Computed values

DFT (PBE) predicts that ScBi<sub>2</sub>AlO<sub>6</sub> (R3, No. 146) has a calculated band gap of 1.85 eV.
DFT (PBE) gives LuTaSe<sub>4</sub> (P-4m2, No. 115) a calculated band gap of 0.00 eV.
rev-vdW-DF2 predicts that Ta5VC6 (Pmmm) has a calculated band gap of 0.00 eV.
HSE06@PBE predicts that Mg<sub>5</sub>ZnO<sub>6</sub> (P31m, No. 157) has a calculated band gap of 4.56 eV.